Calculated properties

According to HISS, a neutral nitrogen vacancy (V<sub>N</sub>) in NbTi<sub>3</sub>N (Pm-3m, no. 221) (35-atom cell) has an electronic DOS in a window of about ±0.4 eV centered on the Fermi energy of 0.480 states/eV per atom. At the DFT (r2SCAN) level, AuRb<sub>2</sub>K<sub>3</sub>O<sub>2</sub>Te (P-4m2, no. 115) shows an E<sub>f</sub> of -1.19 eV per atom. At the evGW0@PBEsol level, a freestanding sheet of SnPbS<sub>2</sub> (P2<sub>1</sub>/c, no. 14) (1 layer) shows a computed bandgap of 2.70 eV. When bulk SnPbS2 (Pnma) is measured, the optical gap is 1.05 eV. At the hybrid DFT (HSE06) level, gallium replacing molybdenum (Ga<sub>Mo</sub>) in beta-molybdenum diboride (R-3m, no. 166) (1 in 8) shows an energy of substitution of 3.33 eV. According to DFT (PBEsol), a neutral Cs vacancy (7-fold site) in Cs2Se2O5 (P1) (27-atom cell) has an average outward breathing displacement of the defect's nearest neighbours of 0.381 angstrom and a displacement d<sub>max</sub> of the most displaced host atom of 1.067 angstrom. According to DFT (r2SCAN), boron replacing beryllium (B<sub>Be</sub>) in Be<sub>2</sub>Ge<sub>2</sub>P<sub>3</sub>As (C2, no. 5) (1 in 8) has a lattice parameter a of 11.60 angstrom, a unit cell dimension b of 5.239 angstrom, a lattice constant c of 5.242 angstrom, a doped-site bond distance d<sub>avg</sub>, averaged over the 4 nearest neighbours of 2.039 angstrom and a volumetric strain based on volume per atom of -1.583 %. At the vdW-DF level, a neutral cesium vacancy (V<sub>Cs</sub>) in Cs<sub>2</sub>SiH<sub>6</sub> (Fm-3m, no. 225) (36-atom cell, from the pure elements) (remark: doubtful: it includes the strain energy of another functional's geometry) shows a defect formation enthalpy ΔH<sub>f</sub> of 4.13 eV. At the DFT (PBEsol) level, the GaZn<sub>2</sub>CuSr (100) surface (Imm2, no. 44) (8.5 Å film) shows an electronic DOS in a window of about ±0.2 eV centered on the Fermi energy of 0.556 states/eV per atom. According to DFT (LDA), phosphorus replacing bismuth (P<sub>Bi</sub>) in Bi<sub>2</sub>Zr<sub>6</sub>As (P31m, no. 157) (1 in 6) has an electronic DOS in a window of about ±0.4 eV centered on the Fermi energy of 0.803 states/eV per atom. According to DFT (LDA), the SnNi<sub>3</sub> (100) surface (I4/mmm, no. 139) (7.5 Å film) has an electronic DOS in a window of about ±0.2 eV centered on the Fermi energy of 1.209 states/eV per atom. According to DFT (LDA), manganese replacing aluminum (Mn<sub>Al</sub>) in B2 cobalt aluminide (Pm-3m, no. 221) (1 in 16) (remark: doubtful: it includes the strain energy of another functional's geometry) has an energy of substitution of 1.77 eV. At the DFT (r2SCAN) level, In<sub>2</sub>Mn<sub>2</sub>NbTa<sub>3</sub> (I4/mmm, no. 139) shows an electronic DOS in a window of about ±0.4 eV centered on the Fermi energy of 0.637 states/eV per atom and an alloy formation enthalpy from the P4/mmm parent compounds Nb<sub>2</sub>MnIn and Ta<sub>2</sub>MnIn of -0.697 meV per atom. According to WC, iron replacing zinc (Fe<sub>Zn</sub>) (site 2 of 2) in Zn<sub>2</sub>CaO<sub>3</sub> (P3m1, no. 156) (1 in 8) (remark: doubtful: the moment doesn't fit the electron count, so bands are partly filled on this k-mesh) has a net spin magnetization integrated over the cell of 4.376 Bohr magnetons and a largest on-site spin moment of 3.302 Bohr magnetons. According to DFT (LDA), Zn<sub>2</sub>CdMgSeS<sub>3</sub> (Cm, no. 8) (remark: doubtful: it includes the strain energy of another functional's geometry) has an alloy formation enthalpy from the R3m parent compounds MgCdZn<sub>2</sub>S<sub>4</sub> and MgCdZn<sub>2</sub>Se<sub>4</sub> of 18.05 meV per atom. At the hybrid DFT (HSE06) level, iron replacing zinc (Fe<sub>Zn</sub>) in copper zinc silicon selenide (Pmn2<sub>1</sub>, no. 31) (1 in 4) shows an energy of substitution of 0.28 eV. According to DFT (PBEsol), indium replacing tin (In<sub>Sn</sub>) in Mg<sub>8</sub>SiSn<sub>3</sub> (Pm-3m, no. 221) (1 in 6) has an energy of substitution of 0.68 eV. At the MACE-MPA-0 (machine-learned potential) level, Sc3Ni2Ga (P4/mmm) shows an E<sub>f</sub> of -0.54 eV per atom. At the DFT (PBEsol) level, SnAlV<sub>6</sub> (Pm-3, no. 200) shows an electronic DOS in a window of about ±0.4 eV centered on the Fermi energy of 1.403 states/eV per atom. At the hybrid DFT (HSE06) level, nickel replacing iridium (Ni<sub>Ir</sub>) in Al<sub>2</sub>IrHf (Cmcm, no. 63) (1 in 8) shows an electronic DOS in a window of about ±0.4 eV centered on the Fermi energy of 0.310 states/eV per atom. At the hybrid DFT (HSE06) level, ZnLi<sub>4</sub>N<sub>2</sub> (C2/m, no. 12) shows a lowest photon energy hν with α ≥ 10 μm⁻¹ of 3.365 eV, a R at 589 nm of 17.87 %, an index of refraction at 589 nm of 2.464, an optical extinction coefficient at a wavelength of 589 nm of 0.000, an index of refraction at 193 nm of 2.086 and an optical extinction coefficient at a wavelength of 193 nm of 1.749. At the DFT (r2SCAN) level, IrTiSc (P-62m, no. 189) shows a lattice parameter a of 6.552 angstrom, a lattice constant c of 4.378 angstrom, a calculated density of 8.725 g/cc, an average nearest-neighbor distance ⟨d<sub>NN</sub>⟩ of 2.615 angstrom and a smallest interatomic separation of 2.494 angstrom. At the rVV10 level, CaMnCl4 (P2/m, no. 10) (remark: doubtful) shows a hole effective mass (harmonic mean over directions) of 1.937 m_e. According to DFT (r2SCAN), scandium replacing barium (Sc<sub>Ba</sub>) (site 1 of 3) in hexagonal perovskite Ta<sub>4</sub>Ba<sub>5</sub>O<sub>15</sub> (1 in 5) (remark: doubtful: the result may have an error that comes from the set-up or the analysis) has a doped-site bond distance d<sub>avg</sub>, averaged over the 12 nearest neighbours of 2.741 angstrom. At the DFT (r2SCAN) level, a neutral zinc vacancy (V<sub>Zn</sub>) (site 2 of 2) in GaZn<sub>2</sub>Ir<sub>4</sub>Mg (P4/mmm, no. 123) (32-atom cell) shows an average outward breathing displacement of the defect's nearest neighbours of -0.007 angstrom and a displacement d<sub>max</sub> of the most displaced host atom of 0.054 angstrom.